Simulation summary

reaction Rh(CH2CHCH2)3(g) + 51/4 O2(g) → Rh(s) + 9 CO2(g) + 15/2 H2O(g) by rev-vdW-DF2 (remark: this method missed its lab check, putting depositions too far uphill) -> electronic energy of reaction -54.43 eV, ΔG_rxn (200 °C, each gas at 1 bar) -55.64 eV, ΔG_rxn (300 °C, each gas at 1 bar) -55.97 eV, ΔG_rxn (400 °C, each gas at 1 bar) -56.30 eV
reaction Mo((CH3)3CN)2(N(CH3)2)2(g) + NH3(g) → Mo(s) + 5 CH3NCH2(g) + 2 CH4(g) by r2SCAN+rVV10//rev-vdW-DF2 (remark: this method missed its lab check, putting depositions too far uphill) -> electronic energy of reaction 5.45 eV, ΔG_rxn (200 °C, each gas at 1 bar) 1.18 eV, ΔG_rxn (300 °C, each gas at 1 bar) 0.40 eV, ΔG_rxn (400 °C, each gas at 1 bar) -0.38 eV